We ran r²SCAN on Fe(OH)$_{2}$F in Cc and found that its formation energy is -1.6 eV/atom.

When natisite-type Li$_{2}$VSiO$_{5}$ is calculated with r2SCAN+U, the formation energy is -2.7 eV/atom.